DFT results

With ωB97X-D3(BJ), we obtain for gaseous IrI3⁻ (doublet, anion of: iridium triiodide) (remark: a ground state's spin is unsure) a shortest Ir–I bond length (central atom to ligand) of 2.521 Å, a longest centre–ligand distance r_max(Ir–I) of 2.549 Å, a smallest angle between two Ir–I bonds at the same Ir atom of 96 deg and a θ_max(I–Ir–I) of 168 deg.